First-principles data

[DFT-HSE06] O vacancy near the monoclinic-HfO2(001)/amorphous-SiO2 interface, interface 1, 0.2 Å deep in the monoclinic HfO2 (remark: one site in one model; a metastable level; this method missed its lab check): (+1/0) charge transition level above the VBM of monoclinic HfO2 = 2.66 eV